First-principles data

crystal & space group & functional & Fermi-level DOS including spin-orbit effects [per eV per atom] \\
\hline
BiPdSb & P4/nmm, No. 129 & r2SCAN+rVV10 & 0.29 \\